First-principles data

At the r2SCAN level, AgNb (Pm-3m, #221) shows a N(E) within ~0.2 eV of EF of 0.717 states/eV per atom, an average Fermi velocity of 3.521 10⁵ m/s and an E − E(Pmma) of 274.6 meV/atom.
At the PBE level, ReC2 (P63/mmc) (on the lattice of ReB2) shows a N(E) within ~0.2 eV of EF of 0.589 states/eV per atom.